We ran r2SCAN on HSE06 geometries on a Si substitutional on Hf paired with a missing O atom in ordered Hf$_{0.5}$Zr$_{0.5}$O$_2$ (Pc, #7) (polar orthorhombic phase, Hf and Zr in alternate (001) planes, charge -1, spin 1/2, on the O site with 2 Hf and 1 Zr at a mean 2.11 Å, about C1 symmetry, nucleus: Zr with 7 O at 2.09 to 2.29 Å, 3.12 Å from the atom with the most spin) (remark: the isotropic part is numerically unsure by about 3 MHz; the isotropic part lacks core polarization; in a test radical the isotropic part was over 25% off the all-electron value) and found that its a$_{iso}$(⁹¹Zr) is 13.2 MHz.
We ran PBEsol on HSE06 geometries on a F substitutional on O paired with a Nb substitutional on Zr in monoclinic zirconia (charge +1, spin 1/2, on the O site with 3 Zr at a mean 2.09 Å, about C1 symmetry, nucleus: Zr with 7 O at 2.05 to 2.26 Å, 3.4 Å from the atom with the most spin) (remark: hardly checked against measurements for such a metal; the isotropic part is numerically unsure by about 3 MHz; the isotropic part lacks core polarization) and found that its a$_{iso}$(⁹¹Zr) is -13.8 MHz.